Calculations on an O atom (neighbours Zn at 1.87 Å (which has 3 O), Zn at 2.00 Å (5 O), Zn at 2.01 Å (4 O), In at 2.26 Å (6 O); 3.16 Å from the defect) at an O vacancy (charge 0; the missing O was bonded to 1 In and 3 Zn; nearest metals Zn at 1.7 Å, Zn at 1.8 Å, In at 2.0 Å, Zn at 2.4 Å and In at 3.3 Å) in amorphous InZnO_x (In/Zn = 1/3) with r2SCAN ΔSCF (remark: not checked against measurements; a learned potential made the glass) yield a core-level O 1s binding-energy shift (relative to its element's mean in the defect-free film) of 0.06 eV. With transition-state theory on rev-vdW-DF2//r2SCAN+rVV10, we obtain for (2,4-dimethylpentadienyl)(ethylcyclopentadienyl)ruthenium adsorbed on a full inhibitor layer of butylphosphonic acid (bound by BuPO3H2 → PC4H10O3* + ½ H2; 5.7 per nm²) on Ru (0001), bare (A = 1.57 nm², P = 10 Pa) (remark: not checked against measurements; the reference layer relaxed to a lower form; with estimated vibrations) a log10 of the equilibrium fractional coverage by the intact molecule, ignoring reactions (250 °C) of -10.7.